First-principles data

G₀W₀@r2SCAN (with r2SCAN's spin-orbit coupling added) run on Li2Ca4SbAsO2 in P4/mmm finished: calculated lowest direct energy gap at the G0W0 level including spin–orbit interaction = 1.73 eV, smallest vertical gap minus band gap by single-shot GW including spin-orbit effects = 0.00 eV
r2SCAN, for the best-conducting or the mean polarisation run on Ac4AsS3 in R-3m finished: lowest plasmon excitation energy (polarization-averaged or polarized along the best-conducting direction) = 2.06 eV
DFT (r2SCAN) run on Zn3CdMg2Sr3Sb6 in P2/m finished: theoretical density = 5.18 g/cm^3, energy relative to competing phases = 10 meV per atom, cohesive energy per atom = 2.69 eV/atom
r2SCAN, with HSE06's ε∞ run on W3Gd2O12 in Ia-3d finished: low-frequency dielectric constant = 7.7
r2SCANh run on Hg3Sr3Sb4 in I-43d finished: calculated smallest valence-to-conduction band separation at the same k-point = 0.82 eV, theoretical density = 7.58 g/cm^3, energy relative to competing phases = 29 meV per atom
Meep, on r2SCAN+rVV10 with the gap of HSE06 run on ZnK2Te2 in Ibam finished: wire-grid polarisation extinction ratio for 248 nm light = 41.0 dB, wire-grid polarizer transmittance at 248 nm = 36 %
DFT (r2SCAN) run on IrOs3Si4 in R3 finished: mean atomic volume = 13.6 Å3/atom
hybrid DFT (HSE06) run on La2Si2P5H in P2_1 finished: calculated electronic band gap = 1.11 eV
DFT (r2SCAN) run on LiLaAlSbO6 in P312 finished: heat of formation = -2.69 eV/atom
G0W0 with spin-orbit coupling run on Th2GeO6 in Ccce finished: calculated electronic band gap = 6.73 eV
r2SCAN+DMFT at 600 K with no U on the anions and a fixed double counting, paramagnetic, from the conductivity under 0.5 eV run on AlFe2S4 in Fd-3m, double counting: fixed, bands: r2scan, kelvin: 600, wavelength: 5000 finished: ħω_p (DMFT, σ(ω) integrated from 0 to 0.5 eV) = 1.65 eV
Boltzmann equation in r2SCAN+U, with I's mass set to 300 run on Ni3B7O13I in R3c, temperature: 300, mass of: I, mass: 300.0 (remark: without scattering by spins) finished: b-axis κ_L at 300 K (r2SCAN+U, phonon BTE, one element's mass altered) = 4.24 W m-1 K-1, κ_ph ∥ c (300 K, phonon BTE, r2SCAN+U, mass of one atomic species changed) = 5.80 W m-1 K-1